Simulation summary

* MeNH2 adsorbed on bare monoclinic ZrO2(-111), 0.75 intact molecules per nm²: RPA+rSE@PBEsol//r2SCAN+rVV10 (remark: not checked against measurements) energy of adsorption, negative when adsorption is favorable -1.50 eV
* Ti(NMe2)4 adsorbed on a free monolayer of WS2, coverage 0.72 per nm², intact: r2SCAN+rVV10 (remark: not checked against measurements) energy of adsorption, negative when adsorption is favorable -0.68 eV
* Zr(NEtMe)4 adsorbed on hydroxylated bixbyite In2O3(111), with 3.4 bridging OH per nm², 0.56 intact molecules per nm²: RPBE-D3//r2SCAN+rVV10 (remark: not checked against measurements; at best metastable, as a reacted form is lower in r2SCAN+rVV10; a bond of the surface opens) energy of adsorption, negative when adsorption is favorable -1.44 eV
* I(ads) on NbSi2(10-12) (Si termination, Br precoverage 6.5 nm⁻²), supercell area of 1.53 nm²: optB88-vdW//rev-vdW-DF2 (remark: the same calculation in rev-vdW-DF2 missed its lab check on clean surfaces; the surface itself rearranges) Ead (negative = bound) -1.99 eV, ΔE_ads relative to the clean surface (positive = weaker adsorption) 0.79 eV
* HBr adsorption on GaN(0001) with Cl coverage of three quarters relative to the top Ga atoms, 0.95 intact molecules per nm²: HSE06-D3//r2SCAN+rVV10 (remark: not checked against measurements; the slab has an unscreened polarization field) energy of adsorption, negative when adsorption is favorable -0.24 eV
* NH2 adsorbed on Si(111), with one F on each top Si atom, coverage 0.87 per nm², intact: rev-vdW-DF2//r2SCAN+rVV10 (remark: not checked against measurements; an idealized termination) energy of adsorption, negative when adsorption is favorable -1.93 eV
* Al(CH3CH(CH2)CH3)Cl2 adsorbed on Al/Ru-terminated RuAl(110): optB88-vdW//rev-vdW-DF2 (remark: the same calculation in rev-vdW-DF2 missed its lab check) Ead (negative = bound) -2.58 eV, formation energy relative to Al(s), CH4(g), HCl(g) and H2(g) -2.45 eV
* SiMe3(NMe2) adsorbed on bare α-Al2O3(1-102), 0.82 intact molecules per nm²: ωB97M-V//r2SCAN+rVV10 (remark: not checked against measurements) energy of adsorption, negative when adsorption is favorable -1.93 eV